Computed values

amorphous InGaZnO_x (In/Ga/Zn molar ratio 3/1/2), O atom (bonded to 2 In and 1 Ga; 3.35 Å from the defect) at an O vacancy (charge 0; the missing O was bonded to 1 In and 3 Zn; nearest metals In at 1.7 Å, Zn at 2.0 Å, Zn at 2.3 Å, Zn at 2.5 Å and Zn at 3.4 Å); r2SCAN (remark: such values missed their lab check; a learned potential made the glass; it may ionize in a larger cell); quadrupole coupling C_Q of ¹⁷O 5.01 MHz; field-gradient asymmetry η 0.33